{"compound": "Hg2ZnSeTe2", "space_group": "I-4m2, no. 119", "method": "PBE", "energy of formation [eV per atom]": -0.27}
{"compound": "ScAl2Ru3", "space_group": "P-3m1, no. 164", "method": "PET-MAD-S 1.6 (machine-learned potential)", "energy of formation [eV per atom]": -0.65}
{"compound": "BaCaHf2O6", "space_group": "I-42m", "method": "MACE-MPA-0+D3(BJ) (machine-learned potential)", "energy of formation [eV per atom]": -3.59}
{"compound": "rock-salt TiN", "space_group": "Fm-3m", "method": "PET-OMAD-S (machine-learned potential)", "energy of formation [eV per atom]": -1.97, "measured": "formation enthalpy -336.2 kJ/mol (B1, 298 K)"}
{"compound": "ordered Ta0.5Nb0.5N", "space_group": "Pmm2, no. 25", "method": "r²SCAN", "remark": "doubtful: it includes the strain energy of another functional's geometry", "energy of formation [eV per atom]": -1.30}
{"compound": "FeCoPtNi9", "space_group": "P3m1, no. 156", "method": "PBE", "energy of formation [eV per atom]": -0.04}
{"compound": "In3P2Sb", "space_group": "I-4m2", "method": "PBEsol", "energy of formation [eV per atom]": -0.12}
{"compound": "ordered Hf0.5Ti0.5N", "space_group": "P4/mmm, no. 123", "method": "PBE", "energy of formation [eV per atom]": -1.82}